Simulation summary

We ran SCAN on hexagonal Mg₃Si in P6₃/m (remark: doubtful: it includes the strain energy of another functional's geometry) and found that its ΔE_f is 0.01 eV atom⁻¹.
When orthorhombic BiOBr in Pnma ((001) plane strained biaxially by +2.25%, remaining dimensions unchanged) is calculated with PET-OMat-S (machine-learned potential), the strain energy E_s is 4.586 meV/atom and the mean in-plane normal stress in the tension-positive convention is 1.272 GPa.